Simulation summary

We ran GGA-PBEsol on RbAg2TlSe2 [P-3m1] and found that its shear modulus (VRH average) is 16.63 GPa, its Hill Young's modulus EH is 43.31 GPa, its C11 is 80.18 GPa, its C12 is 44.03 GPa, its C13 is 20.55 GPa and its C33 is 36.58 GPa.
We ran r2SCAN-L on C15 YbPt2 and found that its average DOS within approximately ±0.2 eV of the Fermi level is 0.714 states/eV per atom.